| compound | space group | functional | calculated band gap [eV] | experiment |
|---|---|---|---|---|
| orthorhombic PuSBr | #59 | HSE06 | 2.7 | - |
| monoclinic C16H12FeN8 | #15 | HSE06 | 2.7 | - |
| tetragonal Tl2CuAuCl6 | #139 | HSE06 | 0.5 | - |
| triclinic Mg2CrWO6 | #1 | HSE06 | 1.3 | - |
| alpha-tin selenide | #62 | GW (G0W0 from r²SCAN) | 1.3 | band gap 0.88 eV (B29) |
| cubic TlAg3MnSe4 | #215 | HSE06 | 0.0 | - |
| triclinic Tl2HgBe2Cl6 | #2 | r²SCAN+rVV10 | 3.4 | - |
| monoclinic Bi6TiO8(PO4)2 | #5 | HSE06 | 4.0 | - |
| ilmenite-type zinc metasilicate | - | r²SCAN | 4.7 | - |
| monoclinic Na2Li2TcO4 | #12 | HSE06 | 3.0 | - |
| orthorhombic SrAu2Si | #63 | HSE06 | 0.0 | - |
| rhombohedral Ra2CuO2Br | #166 | HSE06 | 3.5 | - |
| Y3Bi2As | I4/mmm | HSE06 | 0.0 | - |
| orthorhombic Sr2CeO4 (distrontium cerate) | #55 | HSE06 | 4.2 | - |
| WMo2Te4Se2 | P3m1 | HSE06 | 0.5 | - |
| orthorhombic CuC2O4·3H2O | #54 | r²SCAN+rVV10 | 1.1 | - |